a mean-field microkinetic model on r2SCAN+rVV10//rev-vdW-DF2 (worse than guessing on published processes) gives thermal ALD of TiSi on Si-terminated TiSi(210) (axes b < c < a) from TiBr4, then SiH4 (doses: 10 Pa for 2 s then 100 Pa for 10 s, with 5 s purges) (remark: this model missed its lab check; no growth of TiSi; that may be false, as this functional puts deposition too far uphill) a net Si atom uptake per ALD cycle at 400 °C of 0.00 atoms/nm² and a net Ti atom uptake per ALD cycle at 400 °C of 0.00 atoms/nm².
a mean-field microkinetic model on RPBE//rev-vdW-DF2 (worse than guessing on published processes) gives thermal ALD of TiSi2 on Si-terminated C54-TiSi2(111) from TiCpCl3, then Si2H6 (doses: 10 Pa for 2 s then 100 Pa for 10 s, with 5 s purges) (remark: this model missed its lab check; the model has no sink for the precursor's carbon, so any that stays limits growth; saturation is unsure, as dense layers rebuild the surface; no growth of TiSi2; that may be false, as this functional puts deposition too far uphill) a net Si atom uptake per ALD cycle at 100 °C of 0.00 atoms/nm², a net Ti atom uptake per ALD cycle at 100 °C of 0.00 atoms/nm², a net Si atom uptake per ALD cycle at 200 °C of 0.00 atoms/nm², a net Ti atom uptake per ALD cycle at 200 °C of 0.00 atoms/nm², a net Si atom uptake per ALD cycle at 300 °C of 0.00 atoms/nm² and a net Ti atom uptake per ALD cycle at 300 °C of 0.00 atoms/nm².
a mean-field microkinetic model on optB88-vdW//rev-vdW-DF2 (worse than guessing on published processes) predicts that TaSi₂-on-TaSi₂(101̄2) thermal ALD (Si-terminated starting surface, TaBr₅ pulse then Si₂H₆ pulse) (doses: 10 Pa for 2 s then 100 Pa for 10 s, with 5 s purges) (remark: this model missed its lab check; some by-products' volatility is assumed; saturation is unsure, as dense layers rebuild the surface; no growth of TaSi2; that may be false, as this functional puts deposition too far uphill) has a net Si atom uptake per ALD cycle at 100 °C of 0.00 atoms/nm² and a net Ta atom uptake per ALD cycle at 100 °C of 0.00 atoms/nm².
a mean-field microkinetic model on RPBE//rev-vdW-DF2 (worse than guessing on published processes) gives thermal ALD, film: WSi₂, starting surface: tetragonal WSi₂(112), Si-terminated, pulse sequence: WCl₆, SiH₄ (doses: 10 Pa for 2 s then 100 Pa for 10 s, with 5 s purges) (remark: this model missed its lab check; some by-products' volatility is assumed; saturation is unsure, as dense layers rebuild the surface; no growth of WSi2; that may be false, as this functional puts deposition too far uphill) a net Si atom uptake per ALD cycle at 200 °C of 0.00 atoms/nm², a net W atom uptake per ALD cycle at 200 °C of 0.00 atoms/nm², a net Si atom uptake per ALD cycle at 300 °C of -0.24 atoms/nm² and a net W atom uptake per ALD cycle at 300 °C of -0.11 atoms/nm².